Formula & Case & Method & Remark & Result \\
\hline
a-SiO2 with 4.1 surface OH sites per nm² & band of the O-H stretch of weakly hydrogen-bonded OH bonded to Hf and Si (one mode per cell) at the reacting site after the step O-H* + O-Hf(OMe)3* → (O)2Hf(OMe)2* + MeOH (earlier: Hf(OMe)4 monomer binds at O-H and loses OMe as MeOH), cell area 1.5 nm² & rev-vdW-DF2 & such values missed their lab check in r2SCAN+rVV10; one small patch, and a learned potential made the glass; the product may have lower forms & vibrational frequency in the harmonic approximation 3589 cm^-1 \\
non-crystalline Ga2O3 & O atom (bonded to 3 Ga at 1.83 to 2.00 Å) (the lower in coupling of 2 such), melt-quench model no. 7, without defects & r2SCAN with semicore states & such values missed their lab check; a learned potential made the glass; the sign means little, as η is near 1 & oxygen-17 quadrupolar coupling C_Q -4.14 MHz \\
clean (0001) surface of cobalt & surface Co atom (bonded to 9 Co, and to O of the adsorbate; 0.1 Å above the adsorbate-free surface's top heavy atom; one of 3 alike) beside intact adsorbed OH, coverage 1.19 × 10¹⁴ cm⁻² & RPBE ΔSCF on r2SCAN+rVV10 geometries & its calibration, in a metal, may not carry over; about the mean of a spin-split line & Co 2p3/2 binding energy (referenced to the Fermi level, calibrated to one measured line) 778.14 eV \\
amorphous In-Ga-Zn oxide (In:Ga:Zn = 1:4:1) & In atom (bonded to 4 O; 3.24 Å from the defect) at an O vacancy holding two H (charge 0; as two H on metals; the missing O was bonded to 3 Ga; nearest metals Ga at 2.1 Å, Ga at 2.3 Å, Ga at 2.9 Å, Zn at 3.0 Å and Ga at 3.2 Å) & r2SCAN meta-GGA & such values missed their lab check, which had only other elements; a learned potential made the glass; includes a lasting rearrangement of the glass & ¹¹⁵In C_Q 206 MHz; EFG asymmetry parameter η 0.48 \\